DFT results

InAs (F-43m) with Hf on 3.12% of the In sites (5.6×10²⁰ cm⁻³), periodic array of neutral dopants, at the undoped r2SCAN+rVV10 lattice, no spin-orbit coupling by LAK on r2SCAN geometries (remark: not checked against measurements; dopant states pin the Fermi level, so the carrier count is an estimate) → shift of the valence band edge on doping (aligned at the host's cores) -0.111 eV, spectral weight kept by the valence band edge 92 %, share of the valence band edge on Hf 2.5 %, spin splitting of the valence band edge (minority minus majority) 0.005 eV, shift of the conduction band edge on doping (aligned at the host's cores) 0.057 eV, spectral weight kept by the conduction band edge 97 %
In-site-doped InAs (F-43m) with 5.6×10²⁰ Mn atoms per cm³ (3.12% of that sublattice), periodic impurity array (q = 0), undoped r2SCAN+rVV10 latt. params., w/o SOC by r2SCAN (remark: not checked against measurements) → shift of the valence band edge on doping (aligned at the host's cores) 0.054 eV, spectral weight kept by the valence band edge 88 %, share of the valence band edge on Mn 6.6 %, spin splitting of the valence band edge (minority minus majority) -0.241 eV, shift of the conduction band edge on doping (aligned at the host's cores) 0.093 eV, spectral weight kept by the conduction band edge 97 %